| crystal | space group | case | functional | remark | surface energy γ [J m-2] |
|---|---|---|---|---|---|
| (130)-oriented Gd₃LuTa₁₂O₃₆ surface | Cm | - | r²SCAN | - | 1.39 |
| (102)-oriented In₂GeSe surface | I-42d | - | r²SCAN | - | 0.53 |
| (110)-oriented full-Heusler Ru₂VGa surface | - | - | r²SCAN | - | 2.64 |
| (010)-oriented MgSeO₄ surface | Cmcm | - | r²SCAN+U+rVV10 | - | 0.86 |
| (100)-oriented ZrFeAl surface | Amm2 | - | r²SCAN | - | 1.84 |
| (110)-oriented Mg₄Mn₅Te₃O₁₈ surface | P-1 | - | r²SCAN | may be polar | 0.96 |
| (10-11)-oriented V₂GeN surface | P6₃/mmc | - | r²SCAN | - | 1.64 |
| (11-23)-oriented Ba₃ZrTi₂O₉ surface | P6₃/mmc | - | r²SCAN | perhaps lowered by a distortion | 1.36 |
| ZnGaAlSe4 | I-4 | (102) surface | r²SCAN | - | 0.57 |
| (10-1)-oriented Ba₂YAg₅S₆ surface | C2/m | - | r²SCAN+rVV10 | - | 0.68 |
| (10-14)-oriented ilmenite-type CoTiO₃ surface | - | - | r²SCAN | - | 0.98 |
| (10-11)-oriented K₃Ta₃O₆(BO₃)₂ surface | P-62m | - | r²SCAN | - | 1.19 |
| (10-10)-oriented Zn₂Mo₃O₈ surface | P6₃mc | - | r²SCAN+U+rVV10 | - | 2.20 |
| (110)-oriented GdNi₄In surface | F-43m | - | r²SCAN | - | 1.70 |
| (30-1)-oriented ordered CdTe₀.₅S₀.₅ surface | Cm | - | r²SCAN+rVV10 | - | 0.46 |
| Co2Ni5 | C2/c | (31-2) surface | r²SCAN | - | 2.30 |
| (111)-oriented anti-rutile Ti₂N surface | - | - | PBEsol | - | 2.63 |
| (210)-oriented ordered ZnSnAs₁.₅P₀.₅ surface | C2 | - | r²SCAN+rVV10 | - | 0.88 |
| (11-21)-oriented MgAu₂Ga surface | P6₃/mmc | - | r²SCAN+rVV10 | - | 1.27 |
| ZnAs | Pbca | (100) surface | r²SCAN+rVV10 | - | 0.74 |
| (110)-oriented NiAuIn surface | Imma | spin polarization neglected | r²SCAN | - | 1.13 |
| (110)-oriented TaVW surface | Imma | - | r²SCAN | - | 3.59 |
| (0001)-oriented Fe₄CoAl₂ surface | R-3m | - | r²SCAN | - | 2.09 |
| (130)-oriented Na₂NiO₃ surface | C2/m | spin polarization neglected | r²SCAN | - | 1.01 |